Computed values

## Ti2CB (P-3m1)
LDA results
formation energy: -0.64 eV per atom

## MgBeCu2F8 (P-1)
PBEsol results
cell volume per atom: 10.2 Å³/atom